crystal, space group, system, method, remark, result
N2 on hydroxylated β-Ga2O3(010) (5.8 terminal and 5.8 bridging OH per nm²), -, "non-dissociative adsorption, θ = 0.73 nm⁻²", r2SCAN+rVV10, -, shortest nonbonded N···Ga distance between adsorbate N and surface Ga 3.07 Å; largest change in N-N bond length on adsorption 0.001 Å
zinc blende gallium monoarsenide, -, "Ga-on-As antisite paired with a Ga-on-As antisite, charge -1, spin 1/2, about C1 symmetry, nucleus: Ga with 3 As at 2.45 Å and 1 Ga at 2.55 Å, 2.55 Å from the atom with the most spin", r2SCAN on HSE06 geometries, sensitive to the k-mesh; the isotropic part lacks core polarization; in a test radical the isotropic part was over 25% off the all-electron value, Fermi contact term for ⁶⁹Ga 208 MHz; ⁶⁹Ga anisotropic hyperfine parameter b (A∥ = a + 2b) 54.9 MHz
monoclinic zirconium(IV) oxide, "P21/c, no. 14", "Ga atom occupying a Zr lattice site, charge +2, spin 3/2, about C1 symmetry, nucleus: O with 1 Ga at 2.17 Å and 2 Zr at 2.29 to 2.36 Å, with the most spin", HSE06, "a lower, rearranged state exists", net p-electron spin within the atom's projector augmented-wave sphere 0.740 electrons
gaseous ScCl3(NMe3), -, name: trichloro(trimethylamine)scandium, r2SCAN-D4//ωB97X-D3(BJ), not checked against measurements, first vertical ionization energy 10.01 eV; adiabatic IP (cation fragments into a weakly bound complex) 8.90 eV; adiabatic electron affinity Eea 0.39 eV; first VDE of the corresponding monoanion 1.04 eV
amorphous Si3N4 with 4.3 NH2 and 4.3 NH per nm², -, "etch step (*N)Si(OH)3 + H2O(g) + H2O(g) → *NH + H2O(g) + Si(OH)4(g) (H2O breaking the last Si-N back bond, with a second H2O as the proton's relay; once the site has reacted with 2 H2O), at the Si that starts bonded to O at 1.63, O at 1.64, O at 1.64 and N at 1.71 Å, whose 1.71 Å bond breaks, 1.16 nm² cell", RPBE//r2SCAN+rVV10, "r2SCAN+rVV10 missed its lab check on barriers; its edge-sharing tetrahedra may be unusually reactive; one patch of a glass that a learned potential made; one site of one small amorphous model; the surface is metastable, as it has a lower form", "E_act (adsorbed reactants → TS) 1.83 eV; transition state energy ETS referenced to the free reactants 1.62 eV; reverse activation barrier with respect to the adsorbed final state 2.05 eV; ΔE_overall (maximum of later-state minus earlier-state energy, incl. desorption) 1.83 eV"
wurtzite GaN, P63mc, "Sr on Ga's site, charge +1, spin 1, about Cs symmetry, nucleus: Ga with 4 N at 1.93 to 1.95 Å, 3.33 Å from the atom with the most spin, mean of 2 alike", HSE06, the isotropic part lacks core polarization, smallest-magnitude principal value of the ⁶⁹Ga hyperfine tensor -4.07 MHz; ⁶⁹Ga A-tensor eigenvalue of intermediate magnitude -4.79 MHz; largest-magnitude principal value of the ⁶⁹Ga hyperfine tensor -5.06 MHz
an O vacancy with added S near the interface of Al2O3 on GaN(0001), -, "0.8 Å into the amorphous Al2O3 from interface 1, the Ga face, (0001), of GaN against Al2O3", r²SCAN, one site in one model; a lower structure may be missing; not checked against measurements, "energy gain on capture of a neutral S atom from vacuum (Fermi level at the centre of the GaN gap, positive if exothermic) 4.15 eV"
protonolysis reaction NbBr5 + (CH3)2NNH2 → Nb(CH3N(CH3)NH)Br4 + HBr in the gas phase, -, -, transition-state theory with Eckart tunneling on PBE0-D3(BJ)//ωB97X-D3(BJ), "the same calculation in ωB97M-V missed its lab check on rates; overstated, as the saddle lies below the reactants", log₁₀ of the second-order rate constant (cm³ molecule⁻¹ s⁻¹) in the infinite-pressure limit at 100 °C -13.5; log₁₀ of the second-order rate constant (cm³ molecule⁻¹ s⁻¹) in the infinite-pressure limit at 200 °C -13.9; log₁₀ of the second-order rate constant (cm³ molecule⁻¹ s⁻¹) in the infinite-pressure limit at 300 °C -14.2; log₁₀ of the second-order rate constant (cm³ molecule⁻¹ s⁻¹) in the infinite-pressure limit at 400 °C -14.3
iridium monosilicide, "Pnma, no. 62", "S interstitial, preferred site, S with 1 Si and 3 Ir as neighbors, host Si displaced from regular lattice positions", r²SCAN, -, shortest sulfur-silicon distance 2.05 Å; shortest sulfur-iridium distance 2.21 Å; off-center displacement of S from the vacancy at the nearest ideal Si site 1.24 Å
unmodified nickel (111), -, "ordered monolayer of the carboxylic acid C12H24O3 (R-COOH → RCOO* + ½ H2, R = 11-hydroxyundecyl)", BEEF-vdW on rev-vdW-DF2 geometries, this kind of calculation missed its lab check, "surface coverage that minimizes the energy per molecule (out of 3.85, 4.81 and 5.5) 3.85 molecules/nm²"
"HfO2 (polar orthorhombic, No. 29) doped with Y and W on 12.5% and 6.25% of the cation sites respectively", -, "mechanically free, single Hf26Y4W2O64 SQS, monodomain, long axis as 1, polarization as 3, sign of P taken from the fluorite reference", r2SCAN+rVV10, not checked against measurements, second-order elastic constant C11 335 GPa; second-order elastic constant C22 373 GPa; second-order elastic constant C33 371 GPa; second-order elastic constant C23 122 GPa; second-order elastic constant C13 99 GPa; second-order elastic constant C12 128 GPa
α-quartz SiO2, P3221, "As on Si's site next to S on O's site, in its lowest form at each charge", HSE06, not checked against measurements, "minimum eigenvalue of the elastic dipole tensor P(q = +1), electron chemical potential at the VBM (positive for a defect that expands the host) -1.5 eV; P2 (principal elastic dipole components ordered P1 ≤ P2 ≤ P3, positive = expansive), q = +1, EF = E_VBM 1.4 eV; elastic dipole tensor, max. principal value (q = +1, EF at VBM, > 0 for expansion) 7.8 eV"
single Ni adatom on the Zr(0001) surface, -, -, r2SCAN+rVV10, "this method missed its lab check on metal adatoms; the adatom is metastable, as it's lower once it enters or rearranges the surface; the slab's magnetism may be an artefact", Eb of the adatom relative to the free atom (negative = bound) -4.631 eV
the transition state of the gas-phase ligand exchange HfI4 + SiH2Cl2 → HfHI3 + SiHCl2I, -, singlet path, ωB97X-D3(BJ), -, unsigned imaginary frequency νi 111 cm⁻¹; length of the extra hafnium-silicon bond connecting the two reaction partners 2.99 Å; Mayer bond order for the additional inter-reactant Hf-Si bond 0.20; length of the extra hafnium-chlorine bond connecting the two reaction partners 2.76 Å; Mayer bond order for the additional inter-reactant Hf-Cl bond 0.32; Σq_Hirshfeld (atoms of reactant 1) -0.04 e
gaseous MgH2, -, name: magnesium dihydride, G0W0@ωB97X-D3(BJ)//ωB97X-D3(BJ), not checked against measurements, "binding energy of occupied level 2, counted from the highest, with levels of like energy grouped 11.3 eV"
aqueous [Zr(C6H8N3O2)(OH)3], -, "distorted octahedral, singlet, ligand bound by 1 amine N, 1 carboxyl O and 1 ring N, protonated at ring N; ligand, in any protonation state: L-histidinate", B3LYP-D4/C-PCM with no outer waters, -, distance from the most positive H to its bonded O atom 0.966 Å; zero-point energy 491.2 kJ mol⁻¹; number of atoms coordinated to Zr 6
amorphous form of InGaZnO4, -, "Zn atom (bonded to 4 O; 3.87 Å from the defect) at an O vacancy with one H 2.3 Å away (charge -1; as H on metal; the missing O was bonded to 1 In and 2 Ga; the metals nearest to the vacant site are Ga at 1.5 Å, Zn at 1.6 Å, Zn at 2.3 Å, Ga at 2.5 Å and Ga at 3.0 Å)", r²SCAN, "not checked against measurements; a learned potential made the glass; metals trap two of the electrons, and in HSE06 such forms are almost never as stable as charge +1; without the cell's charged background, about 0.2 eV higher per unit of positive charge; with the core hole its sign may differ", initial-state Zn 1s core-level shift (CLS) from the mean Zn binding energy in the defect-free film 0.14 eV; initial-state Zn 1s core-level shift (CLS) from the same atom's binding energy in the pristine structure 0.05 eV
MgO, Fm-3m, "Na on Mg's site next to Na on Mg's site, charge -1, spin 1/2, about C2v symmetry, nucleus: O with 6 Mg at 2.11 to 2.19 Å, 2.64 Å from the atom with the most spin", PBEsol on HSE06 geometries, "HSE06, which gave the structure, may spread the hole too far", ¹⁷O isotropic hyperfine coupling constant -10.6 MHz; ¹⁷O dipolar hyperfine coupling T (A∥ = a_iso + 2T) -24.0 MHz; eQV_zz/h at the ¹⁷O nucleus -2.50 MHz; Voronoi spin population of the atom 0.155 electrons
the reaction (CH3)3CNH2* → CH3C(CH2)(CH3)NH2* + H* on Ru(0001) precovered with 2.9 CH2CHCH2 per nm², -, 1.02 nm² cell, rev-vdW-DF2, this method missed its lab check on clean surfaces' barriers, "forward barrier Ea,fwd, referenced to the adsorbed reactant 0.69 eV; ΔEa,app (covered − clean), with gas-phase reference states 0.57 eV"
gas-phase ligand exchange SiF4 + Si(CH3)3[N(CH3)2] ⟶ SiF3N(CH3)2 + SiF(CH3)3, -, -, r2SCAN-D4//ωB97X-D3(BJ), not checked against measurements, ΔHr(T = 298 K) -33.1 kJ mol⁻¹
"non-crystalline HfO2 bearing 6.7 OH nm⁻², then with F in place of OH at 5.0 nm⁻²", -, "recoil ejection of HfF from the surface, HfF given 17.33 eV along the outward surface normal as one unit, bound by 3 Hf-O and 2 Hf-F bonds, Hf 1.91 Å beneath the top atom, 1.19 nm² cell, T = 0 K, one MD run, leaving fragment counted as the kicked atoms and any ligands that stayed on them, without those that detached", r2SCAN molecular dynamics, a learned potential made the glass, "F_max, restoring force on the departing fragment 9.14 eV/Å; rise of the departing fragment at the peak restoring force 1.54 Å"
InAs (space group F-43m) doped with 5.6×10²⁰ cm⁻³ Pb occupying 3.12% of the In sublattice, -, "periodically arranged neutral impurities, cell dimensions from r2SCAN+rVV10 for the undoped crystal, no spin-orbit interaction", TASK on r2SCAN geometries, not checked against measurements; its carriers are neither clearly free nor bound, "shift of the valence band maximum on doping, referenced to the host atomic cores -0.009 eV; spectral weight retained by the valence band edge 100 %; Pb share of the VB edge 0.7 %; energy of the minority-spin valence band edge relative to the majority-spin edge 0.021 eV"
C in-diffusion at Si/Ti-terminated TiSi(210), -, "axes b < c < a, 1.0 C atoms/nm², from its most stable site up to 2.15 Å deep to that 2.15 to 4.3 Å deep", r2SCAN+rVV10 + harmonic transition-state theory on rescaled rev-vdW-DF2 geometries and vibrations, not checked against measurements; a host atom moved far off its site, log₁₀ rate constant (s⁻¹) at 200 °C -7.2; log₁₀ rate constant (s⁻¹) at 300 °C -3.7; log₁₀ rate constant (s⁻¹) at 400 °C -1.3
the gas-phase ion-pair formation e⁻ + Cu(thd)2 → Cu(thd)⁺ + thd⁻ + e⁻, -, "thd: 2,2,6,6-tetramethyl-3,5-heptanedionato", B2GP-PLYP-D3(BJ)//ωB97X-D3(BJ), not checked against measurements, thermochemical onset at 0 K 8.13 eV